DFT results

freestanding (101)-oriented ZrO2 thin film 8 cation layers thick, cut from the ferroelectric orthorhombic Pca2_1 phase, polar along c, each face carrying 3 HCl per 37 Å² surface cell / r2SCAN+rVV10 (remark: not checked against measurements; it may have no barrier to the lower form; only metastable) / interlayer separation Δz between cation planes 1 and 2 (plane 1 at the positive polar surface) 1.895 Å / interlayer separation Δz between cation planes 2 and 3 (plane 1 at the positive polar surface) 2.118 Å / interlayer separation Δz between cation planes 3 and 4 (plane 1 at the positive polar surface) 1.695 Å / interlayer separation Δz between cation planes 4 and 5 (plane 1 at the positive polar surface) 1.884 Å / interlayer separation Δz between cation planes 5 and 6 (plane 1 at the positive polar surface) 1.843 Å / interlayer separation Δz between cation planes 6 and 7 (plane 1 at the positive polar surface) 1.853 Å
unsupported 12-cation-layer Hf0.5Zr0.5O2 (101) slab cleaved from the monoclinic P21/c phase, bare, with alternating planes of hafnium and zirconium / r2SCAN+rVV10 (remark: not checked against measurements) / interlayer separation Δz between cation planes 1 and 2 (plane 1 at the surface, two-face average) 1.250 Å / interlayer separation Δz between cation planes 2 and 3 (plane 1 at the surface, two-face average) 1.950 Å / interlayer separation Δz between cation planes 3 and 4 (plane 1 at the surface, two-face average) 1.619 Å / interlayer separation Δz between cation planes 4 and 5 (plane 1 at the surface, two-face average) 1.712 Å / interlayer separation Δz between cation planes 5 and 6 (plane 1 at the surface, two-face average) 1.671 Å / interlayer separation Δz between cation planes 6 and 7 (plane 1 at the surface, two-face average) 1.694 Å